First-principles data

HISS gives the (100) facet of K2CuVSe4 (potassium copper vanadium selenide) [Fddd, no. 70] (6.9 Å film) (remark: doubtful: the run may have ended in a false, metastable or unconverged electronic or spin state) an ionization energy of 4.9 eV.
HSE06+D3 gives a two-dimensional (2D) nanosheet of WMoSSe3 [P21/m, no. 11] (1 layer) (remark: doubtful) an ionization energy of 5.9 eV.
LDA predicts that the (010) facet of NaLiTe (sodium lithium telluride) [Pnma, no. 62] (6.8 Å film) has an ionization energy of 4.9 eV.
r²SCAN gives B substituting for C in a sheet of LiCN4H2O (1 in 4) an ionization energy of 5.2 eV.
WC gives the (100) facet of CdZn4Te5 (cadmium zinc telluride) [I-4, no. 82] (19.4 Å film) an ionization energy of 5.1 eV.
PBEsol gives the (100) facet of LaAuO3 (lanthanum gold oxide) [P21/m, no. 11] (15.3 Å film) an ionization energy of 4.2 eV.
mBEEF gives the (010) facet of BaAg2Te2 (barium silver telluride) [Pnma, no. 62] (9.2 Å film) an ionization energy of 4.5 eV.
r²SCAN gives a Mg2Pb3S3Se2(11-20) slab [R-3m, no. 166] (8.0 Å film) an ionization energy of 5.3 eV.